Formula  Symmetry  Case  Method  Remark  Result
AlB2-type NbB2  P6/mmm  -  DFT-PBE  -  volume 9.3 Å³/atom
PbSiCSe  R3m, no. 160  P = 2 GPa  DFT-r2SCAN  doubtful  hole mass (harmonic mean over directions) 0.820 m_e
NbMo3N4  P-6m2, no. 187  P-6m2 configuration, 12% heteroatomic pairs  DFT-r2SCAN  -  density 8.887 g/cm³; mean distance to the nearest neighbour 2.184 Å; lattice constant a 2.871 Å; lattice constant c 22.86 Å
ZnTiO3  Pna21  +3% biaxial strain in the (001) plane  DFT-PBE  -  energy relative to the unstrained cell 13.04 meV/atom; mean in-plane stress, positive in tension 6.949 GPa